{"formula": "low-cristobalite SiO2(101) (single-silanol coverage: 4.9 nm⁻²)", "case": "band of the bend of OH bonded to Si (the 3rd highest in wavenumber of 3 such; one mode per cell) at the reacting site after the step O-H* + Mo(NtBu)2(NMe2)2 → O-Mo(NtBu)2(NMe2)* + HNMe2, slab model with a cell area of 1.6 nm²", "xc": "PBEsol", "remark": "not checked against measurements; the product may have lower forms; less sure, as it couples to atoms that were held; rough, from few k-points", "IR intensity per cell summed over both in-plane directions [km/mol]": 11}
{"formula": "otherwise H-covered Si(001)-2×1", "case": "band of the symmetric Ge-H stretch of GeH3 bonded to Ge (2 modes per cell) at the reacting site after the step Ge2H6(g) → GeH3* + GeH3* (at neighbouring atoms of two dimers in one row (bare Ge and bare Ge)), 2.4 nm² cell", "xc": "r2SCAN+rVV10", "remark": "not checked against measurements; this method's intensities are noisy on Si and Ge, and weak ones by twofold or more; the product may have lower forms", "out-of-plane IR intensity per cell [km/mol]": 51}
{"formula": "β-Si3N4(0001) with 6.0 NH2 and 6.0 NH per nm²", "case": "band of the symmetric C-H stretch of CH3 bonded to O (one mode per cell) at the reacting site after the step N-H* + Hf(MeCp)2Me(OMe) → N-Hf(MeCp)2(OMe)* + CH4, 1.5 nm² cell", "xc": "rev-vdW-DF2", "remark": "not checked against measurements; the product may have lower forms", "out-of-plane IR intensity per cell [km/mol]": 4.4}